Calculated properties

| Crystal | Symmetry | Method | Computed band gap of the free-standing monolayer [eV] |
|---|---|---|---|
| HfZr2O5Te | #59 | r²SCAN+rVV10 | 1.08 |
| Li(NH3)Br | #31 | r²SCAN+rVV10 | 4.72 |
| CaHgI3 | P-31m | r²SCAN+rVV10 | 1.29 |
| indium oxychloride (InOCl) | #59 | optB86b-vdW | 2.69 |